Calculated properties

Calculations on the reaction O-H* + O-ZrCl3* → (O)2ZrCl2* + HCl (later ligand exchange; following O-H* + ZrCl4 → O-ZrCl3* + HCl; the grafted Zr is bonded to two O and one OH of the surface) on hydroxylated m-HfO2(-111) slab carrying 2.3 terminal OH and 2.3 bridging OH groups per square nanometre (1.31 nm² cell) with HSE06-D3(BJ)//r²SCAN+rVV10 yield a calculated electronic gap of the thin slab model with its surface states prior to the reaction step of 5.79 eV, an E_HOMO − E_vac of the slab before the reaction step of -8.49 eV, an E_LUMO of the slab vs. vacuum (before the step) of -2.70 eV, a calculated electronic gap of the thin slab model with its surface states in the TS structure of 5.54 eV, a calculated thin-slab band gap including surface states after the reaction and removal of any gaseous product of 5.33 eV and a post-reaction HOMO level of the slab relative to E_vac (any gaseous by-product removed) of -8.56 eV.
Calculations on a substitutional Ag atom in the top layer of Mo(100) with rev-vdW-DF2 yield a perpendicular height of silver measured from the outermost atoms of the clean surface of 0.31 Å, an off-center displacement of Ag of 0.38 Å, a nearest-neighbor Ag–Mo distance of 2.85 Å, an Ag Bader charge of -0.42 e and a maximum relaxation distance of any host atom of 0.24 Å.
Calculations on a gain peak (mostly the antisymmetric N-C stretch of CH3 bonded to N) in the infrared difference spectrum (after less before, reacting groups only, field normal to the surface, 20 cm-1 line width) of the step Mg-O-H* + Hf(NMe2)4 → Mg-O-Hf(NMe2)3* + HNMe2 (earlier: MgCp2 binds at O-H and loses Cp as CpH, then H2O replaces the grafted group's Cp with OH, releasing CpH) on α-cristobalite SiO2(101) with a single-silanol density of 4.9 nm⁻² (1.6 nm² cell) with r²SCAN+rVV10 (remark: not checked against measurements; other bonds also changed, which the equation doesn't show; the product may have lower forms) yield an IR band strength gained per cell, quoted for a single line with the same peak height of 62 km/mol.
Calculations on grain boundary diffusion of Co along the Σ5 (310)[001] symmetric tilt grain boundary in fcc Cu with r2SCAN meta-GGA (remark: this method missed its lab check) yield a relative energy of substitutional Co, referenced to the most stable Co state there of 0.00 eV, an energy difference between the substitutional Co–vacancy pair on Cu sites and the most stable state of Co there of 0.69 eV and an energy difference between the Co interstitial or interstitialcy and the most stable state of Co there of 0.31 eV.
Calculations on Ge on Si's site next to a vacancy of C in 4H-SiC (P63mc) (in its lowest form at each charge) with HSE06 hybrid DFT (remark: not checked against measurements) yield a (+1/0) charge transition level above the VBM at -1.5% hydrostatic volume change of 1.717 eV, a (+1/0) charge transition level above the VBM at +1.5% hydrostatic volume change of 1.747 eV, a (+1/0) charge transition level above the VBM at +2% biaxial strain in the (001) plane of 1.695 eV, a (+1/0) charge transition level above the VBM at -1% strain under uniaxial stress along [100], most favorable defect orientation of 1.584 eV and a (+1/0) charge transition level above the VBM at +1% strain under uniaxial stress along [100], most favorable defect orientation of 1.670 eV.
With GGA-PBEsol, we obtain for the Cd atom at the [1-100]-axis symmetric tilt grain boundary on the (11-21) plane of hcp Ti (one solute atom per 0.74 nm²) (remark: the same calculation in r2SCAN missed its lab check) a ΔE_seg for the most stable segregation site, bulk Ti substitutional reference (negative = attractive) of -0.13 eV.
Calculations on an O atom (bonded to 2 In and 1 Ga at 1.86 to 2.20 Å) in amorphous 2:3:1 indium-gallium-zinc oxide (defect-free, quenched sample 4) with r²SCAN with semicore states (remark: such values missed their lab check; a learned potential made the glass) yield a ¹⁷O quadrupolar coupling constant C_Q of 5.08 MHz.
Calculations on a pair made of a Li monovacancy and an interstitial C atom in AlLi (Fd-3m, cubic) (in a hole beside the vacant site) with r2SCAN meta-GGA (remark: may depend on the cell's size) yield a ΔV_rel, 256-site supercell of 5.9 Å³, a shortest defect–Al distance of 1.91 Å and a separation between the C defect and the vacancy center of 3.44 Å.
Calculations on the etch step (*Si)(*SiF)2SiF + F2(g) → (*Si)(*SiF)SiF2 + *SiF2 (F2 breaking the Si-Si chain bond) on fluorine-terminated silicon (110) with one Si-F bond per top-layer atom (1.25 nm² cell) with r²SCAN+rVV10 yield a change in the slab's outward dipole per simulation cell on going from the unreacted surface to the saddle point of -0.07 e Å.
Calculations on Si–O bond cleavage in the hafnium silicate cluster model Si(OH)3–OHf(OH)3 by F⁻ in aqueous solution (3 further explicit waters, etchant at 1 mol/L, associative path) with PBE0-D3(BJ)/SMD//B3LYP-D4 (remark: this method missed its lab check; the change with temperature is unreliable; the metal has fewer neighbors than in many solids, so may react far more easily than its film; the metal may hold too few waters; forms with a further bridge, which can be much lower, were left out) yield a log₁₀(k_TST/s⁻¹) per bond (80 °C, [etchant] = 1 M) of 3.5.
With transition-state theory on r²SCAN+rVV10, we obtain for the etch step (*Ge)SiH3 + HF(g) → *GeH + SiH3F(g) (HF breaking the last Si-Ge back bond) on hydrogen-terminated germanium (111) with one Ge-H bond per top-layer atom (1.25 nm² cell) (remark: this method missed its lab check on barriers) a decadic logarithm of the barrier-crossing frequency per vacant site in s⁻¹ from the gas at 1 Torr and 25 °C of -17.9, a decadic logarithm of the barrier-crossing frequency per vacant site in s⁻¹ from the gas at 1 Torr and 250 °C of -9.2, a decadic logarithm of the barrier-crossing frequency per vacant site in s⁻¹ from the gas at 1 Torr and 600 °C of -4.4 and a log10(k/s⁻¹) for barrier crossing from the adsorbed state at 25 °C of -10.6.
With r²SCAN+rVV10//rev-vdW-DF2, we obtain for the reaction Ru(dmpd)* → Ru* + dmpd* on Ru(10-15) precovered with 13.3 O per nm² (1.35 nm² cell, dmpd: 2,4-dimethylpentadienyl) (remark: the same calculation in rev-vdW-DF2 missed its lab check on clean surfaces' barriers; the surface itself rearranges; the layer rearranges into a higher form than its reference, and a lower one may exist; the search may have missed a lower arrangement of the layer; the clean surface was searched harder than the layer; only an estimate, as no saddle converged; it binds differently on the clean surface; the clean surface's value is doubtful) a change in transition-state energy from the clean surface, with both energies relative to the gas of 5.47 eV.
With r²SCAN+rVV10 on rev-vdW-DF2 geometries, we obtain for an ordered monolayer of the phosphonic acid C6H7O3P (R-PO(OH)2 → RPO3* + H2, R = phenyl) on bare Ir(111) (5.24 molecules per nm², 2 per cell) (remark: not checked against measurements) a bare-substrate work function of 5.64 eV.
With GGA-PBEsol, we obtain for diffusion of the pair of substitutional Pd and a vacancy on Ni sites along the Σ3 (112)[1-10] symmetric tilt grain boundary in CsCl-type NiAl (remark: not checked against measurements; a lower path may exist) a migration barrier along [1-10] of 2.38 eV.
Calculations on the reaction Sr* + 2 F* + Hdmae(g) → Sr vacancy + SrF(dmae)(g) + HF(g) (dmae = 2-dimethylaminoethoxide) at a top Sr atom (originally bonded to 7 F) on SrF2(111) (1.29 nm² cell) with r²SCAN+rVV10 (remark: this method missed its lab check on which materials etch) yield an overall reaction energy per atom removed of 7.06 eV.
Calculations on Zn substituting for C in CW2 (P-31m, trigonal) (the lowest of the inequivalent sites) with optB86b-vdW on r²SCAN geometries (remark: not checked against measurements) yield a Zn impurity formation energy, referenced to bulk Zn and diamond of 4.18 eV.
Calculations on the wet-chemical oxidation of the Si-H bond of SiF3-H by H2O2 with added HF in aqueous solution (3 further explicit waters, etchant at 1 mol/L, its parts already together, multistep oxidation) with DLPNO-CCSD(T)/CBS//B3LYP-D4 plus ωB97M-V/SMD solvation (remark: this method missed its lab check) yield a Gibbs free energy of activation ΔG‡ at 25 °C for the greatest climb from the reactants or any previously reached minimum of 81.5 kJ mol⁻¹ and a log₁₀(k_TST/s⁻¹) per bond (25 °C, [preassociated etchant] = 1 M) of -1.5.
With r²SCAN on HSE06 geometries, we obtain for W substituting for In in GaInO4Zn (P2/m, monoclinic) (Ga and Zn ordered in rows, charge +2, spin 1/2, on the In site with 6 O at a mean 2.19 Å, about Ci symmetry, nucleus: O with 1 Ga at 1.97 Å and 3 In at 2.17 to 2.27 Å, 3.95 Å from the atom with the most spin, mean of 2 alike) (remark: sensitive to the k-mesh) an eQV_zz/h at the ¹⁷O nucleus of -1.58 MHz and a spin-up minus spin-down electron count in the atom's Voronoi cell of 0.007 electrons.
With HSE06 on r²SCAN geometries, we obtain for an O atom (bonded to 1 In, 2 Ga and 1 Zn; 3.35 Å from the defect) at an O vacancy (charge 0; the missing O was bonded to 2 Ga and 1 Zn; nearest metals Ga at 1.6 Å, Zn at 1.7 Å, Ga at 2.2 Å, Ga at 2.6 Å and In at 3.3 Å) in amorphous 1:4:1 indium-gallium-zinc oxide (remark: such values missed their lab check; a learned potential made the glass) a ¹⁷O quadrupolar coupling constant C_Q of -1.65 MHz.
Calculations on an O atom (bonded to 1 Ga and 3 Zn; 3.77 Å from the defect) at an O vacancy (charge +2; the missing O was bonded to 1 Ga and 2 Zn; nearest metals Zn at 2.1 Å, Zn at 2.1 Å, Ga at 2.5 Å, Zn at 2.9 Å and Zn at 3.3 Å) in amorphous Ga-Zn oxide (Ga:Zn = 1:2) with r2SCAN meta-GGA (remark: not checked against measurements; a learned potential made the glass; includes a lasting rearrangement of the glass; without the cell's charged background, about 0.2 eV higher per unit of positive charge; with the core hole its sign may differ) yield an initial-state O 1s core-level binding energy shift relative to the O average in the defect-free film of 0.66 eV and a change in the atom's initial-state O 1s binding energy on introducing the defect of 0.65 eV.
With LAK on r²SCAN geometries, we obtain for an O atom (bonded to 1 In and 3 Zn at 1.90 to 2.17 Å) in In-Zn-O in the amorphous phase (In:Zn at. ratio 1:3) (defect-free, quenched sample 5) (remark: such values missed their lab check; a learned potential made the glass) a ¹⁷O quadrupolar coupling constant C_Q of 1.02 MHz.
With RPBE, we obtain for a single Pd adatom at an A step (with a square microfacet) of Pt(111) an adatom energy at the step bottom relative to the terrace of -0.623 eV.
Calculations on α-Ga2O3 (R-3c) with Ce on 3.12% of the Ga sites (1.3×10²¹ cm⁻³) (periodic array of neutral dopants, at the undoped r2SCAN lattice, no spin-orbit coupling) with HSE06 on r²SCAN geometries (remark: not checked against measurements) yield an EC(doped) − EC(undoped) with the host cores aligned of 0.135 eV, an unfolded spectral weight of the conduction band minimum of 93 %, a Ce character of the CBM of 0.4 % and an exchange splitting of the conduction band minimum (minority minus majority spin) of 0.001 eV.
With HSE06 hybrid DFT, we obtain for interstitial O near the interface of amorphous HfO2 on amorphous Al2O3 (5.1 Å into the amorphous Al2O3 from interface 2, bonded to 2 O at charge +2, bonded to 3 Al at charge -2) (remark: one site in one model; a metastable level; the glass itself may hold the carrier; the defect moves or rebonds away from this site; its depth differs with its charge; this method missed its lab check; includes rebonding) a vertical transition level relative to the a-HfO2 valence band maximum, q = +1 → 0 of 2.76 eV, a lattice relaxation energy following the vertical +1 → 0 transition of 2.22 eV and a configuration coordinate displacement ΔQ for the +1/0 transition of 12.8 amu^½ Å.
Calculations on H substituting for O in a stack of a-HfO2 and a-SiO2 between TiN(001) electrodes, with 1.7 extra O per nm² (10.9 Å from the electrode's outer plane at interface 1 (with the amorphous HfO2) and 1.3 Å from the boundary between the oxides, in the amorphous HfO2, at a site bonded to 3 Hf, 8.6×10¹³ per cm²) with r2SCAN meta-GGA (remark: one site in one model; another charge is nearly as low) yield a stable charge state for EF at the electrode Fermi level of 0.00 e, a number of electrons donated to the metal gate by the defect, Bader partitioning of 0.02, a net Bader charge of the H atom of -0.67 e and a nearest-neighbor distance of the H atom, to Hf of 2.070 Å.
Calculations on C on O's site next to a vacancy of O in β-Ga2O3 (C2/m) (on the O site with 3 Ga neighbours at a mean 1.91 Å and the O site with 4 Ga neighbours at a mean 2.01 Å, net spin 0 μB at charge 0 and 1 μB at charge -1) with HSE06 + one-dimensional multiphonon theory (remark: one charge is never the lowest (negative U); one vibration describes it poorly; such values missed their lab check badly, and real capture can be far faster) yield a σn (direct multiphonon, 300 K, q = 0) of 2.3e-22 cm², a σn (direct multiphonon, 450 K, q = 0) of 1.2e-19 cm², a direct multiphonon electron capture coefficient at 300 K for the defect in charge state 0 of 5.2e-15 cm³/s and an activation energy of the electron capture cross-section near 300 K, charge state 0 of 0.48 eV.
With PBEsol on r²SCAN geometries, we obtain for an extra Ru atom in amorphous Nb2O5 (charge +3, mean over cells) (remark: not checked against measurements; a learned potential made the glass; a lower path may be missing) a migration energy barrier to a distance of 10 Å, referenced to the lowest site of 2.10 eV.
Calculations on Se substituting for O in m-O2Zr (charge +3, spin 1/2, on the O site with 3 Zr at a mean 2.09 Å, about C1 symmetry, nucleus: Zr with 7 O at 2.03 to 2.30 Å and 1 Se at 3.54 Å, 3.54 Å from the atom with the most spin) with HSE06 hybrid DFT (remark: this charge is never the stable one) yield a spin-up minus spin-down electron count in the atom's Voronoi cell of 0.004 electrons, a Ns↑ − Ns↓ in the atom's PAW sphere of 0.001 electrons, a net p-electron spin within the atom's projector augmented-wave sphere of 0.001 electrons and a d contribution to the site's PAW-sphere spin magnetisation of 0.002 electrons.
With HSE06 on r²SCAN+rVV10 geometries, we obtain for gallium-doped ZrO2, antipolar orthorhombic phase (Pbca), 6.25% of cation sites doped, 1.56% of oxygen sites vacant as compensation (clamped to the polar phase's (001) plane at -2% biaxial strain, in its own lowest orientation, one quasi-random Zr30Ga2O63 cell) (remark: not checked against measurements) a HOMO offset relative to the polar Pca2_1 film, with levels aligned at the anions of -0.07 eV and a ΔEC relative to the polar Pca21 film (aligned at the anions) of -0.13 eV.
With PW6B95-D3(BJ)//ωB97X-D3(BJ), we obtain for the gas-phase reaction CoCp(CO)2 + SiF(OSiH3)3 → CoF(CO)2 + Si(OSiH3)3(cyclo[CHCHCHCHCH]) (second reactant: a molecular model of a fluoride; surface modeled: silica) (remark: not checked against measurements; another of the model's groups binds in the highest saddle, which may lie too low) an enthalpy of the activated complex at 298 K relative to the separated-reactant asymptote (triplet route, elementary step 2 of 2) of 143.6 kJ mol⁻¹.
Calculations on the reaction of Pt(CH3O)F5 with CH3OH to form Pt(CH3O)2F4 and HF in the gas phase with PBE0-D3(BJ) on a saddle from the learned potential OrbMol-v2 (remark: not checked against measurements; DFT didn't confirm this saddle; a species has a lower, rearranged form; strong spin-orbit coupling is left out) yield a relative electronic energy of the TS of elementary step 1 of 2, triplet path, referenced to infinitely separated reactants of 11.6 kJ mol⁻¹.
Calculations on an adsorbed Ga monomer on ML 1T-PtSe2 with transition-state theory on r²SCAN+rVV10 (remark: this method missed its lab check on barriers; may depend on the cell and k-mesh) yield a per-path rate constant for hopping in the lowest-barrier direction at 25 °C of 2.8e+08 s⁻¹, a per-path rate constant for hopping in the lowest-barrier direction at 100 °C of 1.7e+09 s⁻¹, a per-path rate constant for hopping in the lowest-barrier direction at 250 °C of 1.4e+10 s⁻¹ and a per-path rate constant for hopping in the lowest-barrier direction at 400 °C of 4.4e+10 s⁻¹.